First-principles data

Formula, Space group, Case, Functional, Remark, Result
Ca3ZnN, Pm-3m, "S substituting for N, 1 in 8", mTASK, -, density of states N(E) averaged over approximately EF ± 0.4 eV 0.493 states/eV per atom
CuZrF6 (copper(II) hexafluorozirconate), C2/m, -, r²SCAN, -, shortest interatomic contact 1.915 Å
CsLiTlBi, R3m, "neutral V_Li, 32-atom supercell, referenced to the pure elements", vdW-DF, doubtful: it includes the strain energy of another functional's geometry, formation energy E_f 1.05 eV
Ba2Sr3InGa5, P-6m2, "Zn_Ga (3-fold site), on 1 of 20 sublattice sites", r²SCAN, -, unit-cell edge length a 5.927 Å; length of lattice vector c 10.69 Å; ⟨d⟩ from the doped site to its 3 NNs 2.582 Å; ΔV/V (per-atom volumes) 0.282 %
TiTa2NbMo4, R-3m, "(11-20) surface, 6.8 Å film", HSE12, -, density of states N(E) averaged over approximately EF ± 0.2 eV 0.715 states/eV per atom
Hf4TiC5, -, "(100)-oriented film, thickness ≈ 7 Å, indexed as {310} in the underlying cubic cell, Ge substituted for the outermost C", HSEsol+SOC, -, density of states N(E) averaged over approximately EF ± 0.2 eV 0.300 states/eV per atom
Ba3Pd2Ge4, C2/m, "(110) slab, d_slab = 7.9 Å", GGA-PBEsol, -, theoretical electronic band gap 0.00 eV
FeIrPt6, C2/m, -, GGA-PBEsol, -, unit-cell edge length a 5.458 Å; b 5.457 Å; length of lattice vector c 8.273 Å
ZrNiSi2, Cmcm, "(100) slab, d_slab = 9.2 Å", SG4, -, density of states N(E) averaged over approximately EF ± 0.2 eV 0.471 states/eV per atom
Ta3W2Mo3P8, Pm, "neutral P vacancy (site 8 of 8), 32-atom cell, from the pure elements", r²SCAN, -, formation energy E_f 3.62 eV
Fe5Si, Cmmm, "(010) surface, 11.8 Å film", GGA-PBEsol, -, electron work function 5.20 eV
UNi4Pt, R3m, -, r2SCAN-L, -, theoretical electronic band gap 0.00 eV